{"formula": "rhombohedral Hf2V5Ni3", "sg": "R-3m", "xc": "r2SCAN", "largest atomic moment [μB]": 1.66, "magnetisation [T]": 0.00, "size of the spin polarisation at Fermi level [%]": 0.00}
{"formula": "tetradymite-type Sb2Te2S", "sg": "R-3m", "case": "start: HSE06", "xc": "G0W0@HSE06 with spin-orbit coupling", "margin of the class by G0W0 [eV]": 0.16, "inversion energy by G0W0 (negative if inverted) [eV]": 0.16}